Computed values

formula & symmetry & system & functional & remark & result \\
\hline
dissociative ionization of gaseous Cr(CO)$_{4}$(N$_{2}$) by electron impact to give Cr(CO)$_{3}$(N$_{2}$) + CO⁺ + 2 e⁻ & - & - & r2SCAN-D4//ωB97X-D3(BJ) & - & thermochemical onset at 0 K 15.63 eV \\
free-standing single-layer graphene & - & one impact of a neutral 5 eV Cl atom, incident along the normal, aimed at a point 0.1 Å from the highest C atom, on a line that passes 0.10 Å from C at the top and 1.36 Å from C at the top, slab at 0 K, at the moment of the greatest force on the projectile & r2SCAN molecular dynamics & one trajectory, not a mean & force acting on the projectile 17.1 eV/Å; distance between the projectile and the nearest C atom 1.48 Å; depth z of the projectile (z = 0 at the topmost host atom, z > 0 below) -1.56 Å; E$_{k}$(projectile) 1.25 eV \\
wurtzite zinc oxide & P6$_{3}$mc, #186 & silver-on-zinc substitution neighboring a tin-on-zinc substitution, charge state +1 & DFT (r2SCAN) & such values missed their lab check & initial-state O 1s core-level shift ΔE$_{B}$ with respect to the perfect crystal for the atom at 1.5 Å from the defect centre 0.38 eV; initial-state O 1s core-level shift ΔE$_{B}$ with respect to the perfect crystal for the atom at 1.6 Å from the defect centre 0.56 eV; O 1s ΔBE (initial state, defective minus perfect crystal, 2-atom average at 2.9 Å from the defect center) 0.93 eV; O 1s ΔBE (initial state, defective minus perfect crystal, 2-atom average at 3.3 Å from the defect center) -0.18 eV; initial-state O 1s core-level shift ΔE$_{B}$ with respect to the perfect crystal for the atom at 3.5 Å from the defect centre 0.93 eV; initial-state O 1s core-level shift ΔE$_{B}$ with respect to the perfect crystal for the atom at 4.4 Å from the defect centre 0.57 eV \\
F-terminated α-Al$_{2}$O$_{3}$(0001) (15.3 F/nm²) & - & reaction Al* + 3 F* + 2 PEt3(g) → Al vacancy + AlF3(PEt3)2(g) at a top Al atom (originally bonded to 3 O and 3 F), A = 1.37 nm² per surface cell & rev-vdW-DF2//r2SCAN+rVV10 & not checked against measurements & overall reaction energy per atom removed 1.83 eV \\
amorphous In-Ga mixed oxide with a molar In-to-Ga ratio of 1:5 & - & Ga atom (bonded to 4 O; 3.90 Å from the defect) at an O vacancy (charge 0; the missing O was bonded to 2 In and 2 Ga; nearest metals Ga at 1.0 Å, Ga at 2.2 Å, In at 2.2 Å, In at 2.8 Å and Ga at 3.2 Å) & DFT (r2SCAN) & not checked against measurements; a learned potential made the glass; with the core hole its sign may differ & ΔE$_{B}$(Ga 1s, initial state) with respect to the pristine-film Ga average -0.23 eV; Ga 1s binding energy shift without final-state effects, relative to the same atom in the absence of the defect -0.12 eV \\
gas-phase dissociative electron attachment e⁻ + InMe(NEt2) → In(NEt2) + CH3⁻ & - & - & CCSD(T)//ωB97X-D3(BJ) & not checked against measurements & thermochemical onset at 0 K 0.66 eV \\
($\bar{1}$11)-oriented monoclinic ZrO$_{2}$ after surface hydroxylation (4.5 × 10¹⁴ OH/cm² in bridging sites) & - & C atom (bonded to 3 H and C; one of 3 alike) of intact adsorbed (3-aminopropyl)triethoxysilane, at a coverage of 0.75/nm² & r2SCAN ΔSCF on r2SCAN+rVV10 geometries & its lab check passed, but had no case like this; a bond of the surface opens & C 1s binding energy (referenced to the vacuum level of the adsorbate-free surface, calibrated to one measured line) 290.00 eV \\
H-MoTe$_{2}$ (one layer) on a polar CuBiP$_{2}$S$_{6}$ monolayer substrate & - & √3×√3 on 1×1 cells, rotated by 30°, the polar layer strained to fit, the polar layer's dipole towards H-MoTe2, which lies on its side with the Cu & rev-vdW-DF2 & not checked against measurements & electrostatic potential offset of the upper vacuum from the lower vacuum 0.345 V \\
Nb (niobium) & Im$\bar{3}$m, #229 & cleavage along a (110) plane decorated with H interstitials, Γ_H = 3.24 nm⁻² (1 per 4 primitive 2D cells), cell charge q = 0, cleaved between atomic planes spaced by 2.34 Å & DFT (r2SCAN) & - & energy per unit area to pull the two halves far apart without relaxation 4.457 J m-2 \\
the reaction Ir(EtCp)(chd)* + O* → Ir(cyclo[C(CH2CH2)CHCHCHCH])(chd)* + OH* on Ir(100) & - & chd: 1,3-cyclohexadiene & harmonic transition-state theory on RPBE//rev-vdW-DF2 & an adsorbed state has a lower form, perhaps behind a barrier & log10 of the forward reaction rate per site in s⁻¹ at unit coverages and 200 °C -4.7; log10 of the forward reaction rate per site in s⁻¹ at unit coverages and 300 °C -1.7; log10 of the forward reaction rate per site in s⁻¹ at unit coverages and 400 °C 0.4 \\
In$_{2}$O$_{3}$ in the amorphous state & - & In atom (bonded to 5 O; 3.09 Å from the defect) at interstitial H (charge -1; as H on metal; nearest metals In at 1.8 Å, In at 2.0 Å, In at 3.1 Å, In at 3.2 Å and In at 3.2 Å) & DFT (r2SCAN) & not checked against measurements; a learned potential made the glass; usually not the lowest form at this charge; without the cell's charged background, about 0.2 eV higher per unit of positive charge; with the core hole its sign may differ & ΔE$_{B}$(In 1s, initial state) with respect to the pristine-film In average 0.04 eV; In 1s binding energy shift without final-state effects, relative to the same atom in the absence of the defect 0.10 eV \\
wurtzite gallium nitride & P6$_{3}$mc, #186 & iron interstitial, net charge: +1, number of unpaired electrons: 3 & DFT (r2SCAN) & - & distance from Fe to each of its 4th through 6th closest Ga neighbors 2.52 Å; radial spring constant between iron and the 4th to 6th closest gallium atoms 3.7 eV/Å² \\
4H-silicon carbide & - & fluorine-on-carbon substitution neighboring a scandium-on-silicon substitution, 4H polytype, charge -1, spin 1/2, on the hexagonal site of Si and the quasi-cubic site of C, about Cs symmetry, nucleus: C with 4 Si at 1.88 to 1.94 Å, 3.46 Å from the atom with the most spin, mean of 2 alike & r2SCAN on HSE06 geometries & in a test radical the isotropic part was over 25% off the all-electron value & ¹³C isotropic hyperfine parameter a$_{iso}$ 45.7 MHz; ¹³C anisotropic hyperfine parameter b (A∥ = a + 2b) 3.51 MHz \\
W on Si's site near the interface of SiO2 on Si3N4 & - & 1.2 Å into the amorphous SiO2 from interface 2, at a site bonded to 1 N + 3 O & TASK & one site in one model; one charge is only metastable; the same calculation in HSE06 missed its lab check & E(+2/+1) − E$_{V}$, with E$_{V}$ of amorphous Si$_{3}$N$_{4}$ -0.81 eV \\
α-cristobalite SiO$_{2}$(101) at a hydroxyl coverage of 4.9 nm⁻² (one OH per silanol Si) & - & reaction O-InMe(dmp)* + H2O → O-In(OH)(dmp)* + CH4 (co-reactant's ligand exchange; following O-H* + InMe2(dmp) → O-InMe(dmp)* + CH4; the grafted In is bonded to one O of the surface; dmp = 3-dimethylaminopropyl), lateral cell size 1.63 nm² & transition-state theory on HSE06-D3(BJ)//r2SCAN+rVV10 & r2SCAN+rVV10 missed its lab check on barriers & log10 of the first-order rate constant in s⁻¹ for barrier crossing from the adsorbed state at 300 °C 1.1; log10 of the first-order rate constant in s⁻¹ for barrier crossing from the adsorbed state at 400 °C 2.7 \\
acid hydrolysis of the Si–O bond in the SiO$_{2}$ cluster model SiF$_{3}$-OSiH$_{3}$ by aqueous H$_{3}$O⁺ & - & associative attack at 1 molar etchant, with 4 more water molecules included explicitly & PBE0-D3(BJ)/SMD//B3LYP-D4 & this method missed its lab check; the change with temperature is unreliable; probably too high, as the hydronium must stay beside the bond & log10 k (Eyring, per bond, k in s⁻¹, 80 °C, 1 M etchant) 3.3; log10 k (Eyring, per bond, k in s⁻¹, 160 °C, 1 M etchant) 3.4 \\
otherwise uncovered (110) surface of GaAs & - & reaction Ga(C2H5)2* → GaC2H5* + H* + C2H4(g) (β-hydride elimination; the group's β H atom goes to a surface Ga atom that is three or more bonds from its site) at two bonded surface atoms (Ga-H and As-Ga(C2H5)2), lateral cell area of 1.35 nm² & transition-state theory on rev-vdW-DF2//r2SCAN+rVV10 & not checked against measurements; the products lie above the transition state & log10 of the rate coefficient for crossing the barrier, in s⁻¹, at 400 °C 4.3; log10 of the rate coefficient for crossing the barrier, in s⁻¹, at 550 °C 5.8; log10 of the rate coefficient for crossing the barrier, in s⁻¹, at 700 °C 6.9 \\
(2×1)-reconstructed Si(100) surface with each dimer atom capped by a single Cl & - & etch step (*O)(*Si)(*SiCl)SiCl + Cl(g) → (*Si)(*SiCl)SiCl2 + *O• (Cl• breaking the Si-O back bond, from the Si side; O inserted in one of its back bonds), 1.18 nm² slab model & r2SCAN+rVV10 & its k-points omit Γ, so the gap may be too wide & vacuum-referenced highest occupied eigenvalue of the slab prior to the step -6.27 eV; vacuum-aligned LUMO level of the starting slab -4.56 eV \\
Si vacancy near the interface of nitrided SiO$_{2}$ on the polar faces of 4H-SiC & - & 1.3 Å into the 4H-SiC from interface 2, the C face, (000-1), of 4H-SiC against nitrided SiO2, at a site bonded to 2 C + 2 N & hybrid DFT (HSE06) & one site in one model; a metastable level; the defect moves or rebonds away from this site; includes a wider rearrangement of the stack; not converged with the cell's size; this method missed its lab check; includes rebonding & optical charge-transition level from charge 0 to +1, relative to the 4H-SiC VBM 0.04 eV; E$_{rel}$ (q: 0 → +1, after the vertical transition) 1.49 eV; mass-weighted distortion ΔQ (+1/0) 13.7 amu^½ Å \\
intermediate of the proton-transfer (protolysis) reaction SiCl(CH$_{3}$)$_{3}$ + PH$_{3}$ → CH$_{3}$Si(CH$_{3}$)$_{2}$PH$_{2}$ + HCl in the gas phase & - & singlet electronic state, H still bonded to P and Si newly bonded to P, no other reacting bonds present & ωB97X-D3(BJ) & - & entropy relative to the separated reactants at 298 K and 1 bar -142.1 J/(mol K); chlorine–phosphorus interatomic distance for the additional bond joining the reactants 2.48 Å; Cl-P Mayer bond order (extra bond between the reactants) 0.51; sum of Hirshfeld charges on the atoms of the first reactant -0.24 e \\
wurtzite BeO & P63mc & Zn migration by the interstitial mechanism, path: the lowest for long-range travel within one plane, charge +2 & hybrid DFT (HSE06) & not checked against measurements & ΔP$_{min}$, lowest principal value of the transition-state elastic dipole tensor less the orientational average of the ground-state one (P > 0 for expansion) -1.3 eV; intermediate principal component of the activation elastic dipole, saddle point minus orientation-averaged ground state (positive if it expands the crystal) 0.7 eV; ΔP$_{max}$, largest principal elastic dipole of the transition state after subtracting the orientation-averaged ground-state dipole (positive for dilatation of the crystal) 3.6 eV \\
an O dangling bond (backed by two Al) near the interface of amorphous Al2O3 on monolayer MoS2 & - & 1.3 Å into the amorphous Al2O3 from interface 1 & HISS & one site in one model; shallow levels aren't counted; the defect moves or rebonds away from this site; includes a wider rearrangement of the stack; its depth differs with its charge & thermodynamically stable charge state for a Fermi energy at the VBM of single-layer MoS$_{2}$ 1 e; most stable charge state for E$_{F}$ at the CBM of single-layer MoS$_{2}$ -1 e \\
zinc blende Al0.75Sc0.25N with C on 2.08% of the anion sites and O on 2.08% of the anion sites & - & stress-free, one quasi-random Al36Sc12CN46O cell & r2SCAN+rVV10 & - & average Bader charge per Al atom 2.48 e; average Bader charge per Sc atom 1.87 e; average Bader charge per N atom -2.33 e; average Bader charge per O atom -1.64 e; average Bader charge per C atom -3.04 e \\
the reaction SiH2Br* → SiH2* + Br* on Si-terminated Mo5Si3(110) & - & - & harmonic transition-state theory on rev-vdW-DF2 & this method missed its lab check on barriers & 200 °C forward rate constant, log10(k/s⁻¹) 5.1; 300 °C forward rate constant, log10(k/s⁻¹) 6.4; 400 °C forward rate constant, log10(k/s⁻¹) 7.4; log10 of the backward rate constant in site⁻¹ s⁻¹ at 300 °C and unit coverages 3.6 \\
gas-phase oxidative insertion of Ir(cod)(acac) into SiH$_{2}$Cl$_{2}$ to form IrH(SiHCl$_{2}$)(cod)(acac) & - & acac: acetylacetonate, cod: 1,5-cyclooctadiene & ωB97X-D3(BJ) & - & Δ$_{r}$S(298 K, 1 bar) -180.4 J/(mol K); ΣZPE(products) − ΣZPE(reactants) 7.7 kJ mol⁻¹ \\
CH$_{3}$CH$_{2}$I(a) → C$_{2}$H$_{5}$(a) + I(a) on Rh(111) precovered with 1.3 hexafluoroacetylacetonato ligands/nm² & - & 1.57 nm² cell, hfac: hexafluoroacetylacetonate & optB88-vdW//rev-vdW-DF2 & the same calculation in rev-vdW-DF2 missed its lab check on clean surfaces' barriers; any barrier to entering the layer is left out; further bonds break past the saddle & E$_{TS}$ relative to the gas-phase reactant -1.35 eV \\
an In vacancy near the interface of Al2O3 on In-terminated InP(001) & - & 6.5 Å into the InP from interface 1, the upper cation-terminated (001) face of InP against Al2O3, at a site bonded to 4 P & HISS & one site in one model; a metastable level in HSE06; the defect moves or rebonds away from this site; not converged with the cell's size; the same calculation in HSE06 missed its lab check & E(+1/0) − E$_{V}$, with E$_{V}$ of InP 1.56 eV \\
LaAlO$_{3}$ in the amorphous state & - & one H2O molecule & transition-state theory on r2SCAN+rVV10 & not checked against measurements; a learned potential made the glass; for the intact gas, which may also react with the glass; may be too low, as a cell with no path isn't counted; uncertain by an order of magnitude or more; a real film may be far more permeable; in some cells the gas reacts beyond the saddle, or one of the path's saddles is unconfirmed, so the barrier may be too low, or a lower path may be missing & log10(permeability in mol/(m s Pa)), 200 °C, dilute gas, median from one supercell -33.2; log10(permeability in mol/(m s Pa)), 400 °C, dilute gas, median from one supercell -28.3 \\
Ti & P63/mmc & P trapped at a vacancy, vacancies in equilibrium, under 1 bar of P2, if no compound forms & r2SCAN+rVV10 on rescaled r2SCAN geometries & not checked against measurements; beyond the dilute limit, so only a formal value & common logarithm of the equilibrium P-to-host atom ratio in solid solution at 100 °C 35.9; common logarithm of the equilibrium P-to-host atom ratio in solid solution at 400 °C 18.0; common logarithm of the equilibrium P-to-host atom ratio in solid solution at 800 °C 9.8 \\
InGaZnO$_{4}$ in the amorphous state & - & Ga atom (bonded to 4 O; 3.45 Å from the defect) at interstitial H (charge -1; as a hydroxyl; nearest metals Ga at 2.6 Å, Ga at 2.7 Å, In at 2.9 Å, Ga at 3.0 Å and Ga at 3.4 Å) & HSE06 on r2SCAN geometries & such values missed their lab check; a learned potential made the glass; metals trap two of the electrons, and in HSE06 such forms are almost never as stable as charge +1; includes a lasting rearrangement of the glass & ⁷¹Ga C_Q 30.5 MHz \\
La_i in amorphous WO$_{3}$ & - & q = +3, cell-to-cell mean & DFT (r2SCAN) & a learned potential made the glass & q$_{Bader}$(La) at the starting point of migration 2.34 e; total magnetic moment in the initial state of migration 0.0 Bohr magnetons; distance between La and the closest neighboring atom in the initial configuration for migration 2.33 Å; strain energy of the glass in the initial state of migration 1.35 eV \\
bare Ag(111) substrate & - & ordered monolayer of the amine C12H27N (R-NH2 → RNH2*, R = dodecyl) & optB88-vdW on rev-vdW-DF2 geometries & not checked against measurements; a small difference, which magnifies errors & reaction energy per additional molecule as coverage goes from 3.97 to 4.63 nm⁻² (negative if favourable) -1.6 eV \\